First-principles data

Q: What does SevenNet-0 (machine-learned potential) give for Pb4TeS2Se (space group Pmmm) (remark: doubtful: the cell and its end members may not have kept one structure)?
A: The enthalpy of mixing ΔH_mix from the Pmmm end members Pb₄S₃Se and Pb₄Te₃Se is 34.88 meV atom⁻¹.